First-principles data

Formula	Symmetry	Case	Functional	Remark	Surface energy γ [J/m2]
InGa2As2Sb	Cm	(010) surface, 8.4 Å film	PET-OMat-S (machine-learned potential)	-	0.44
ordered In0.5Ga0.5BAs2(010)	P1	7.4 Å film	BEEF-vdW	doubtful: it includes the strain energy of another functional's geometry	0.47
Mg2Au3Ag4	C2/m	(001) surface, 8.1 Å film	r²SCAN+SOC	-	1.18
CdZn2S3(010)	Cc	17.6 Å film	PET-OMat-S (machine-learned potential)	-	0.38
CaLaPdAu	F-43m	(110) surface, 12.7 Å film	HSEsol+SOC	doubtful: it includes the strain energy of another functional's geometry	0.84
Sc6Sn2N(111)	Fm-3m	10.3 Å film	HSE12	doubtful: it includes the strain energy of another functional's geometry	1.08
CrCoP	Pnma	(001) surface, 13.1 Å film	PBEsol	-	2.56
Ti3TaW4(100)	Cmm2	6.3 Å film	EAM (force field)	-	2.32